{"compound": "C on Si's site near the interface of nitrided SiO2 on 4H-SiC(11-20)", "system": "0.9 Å into the 4H-SiC from interface 2, at a site bonded to 1 C + 2 N + 1 O", "method": "HSE06", "remark": "one site in one model; this method missed its lab check; includes rebonding", "vertical level above valence band of 4H-SiC (charge +1 to 0) [eV]": 1.73, "relaxation energy after the vertical transition (charge +1 to 0) [eV]": 1.73, "mass-weighted displacement ΔQ between the charge states (+1/0) [amu^½ Å]": 3.4}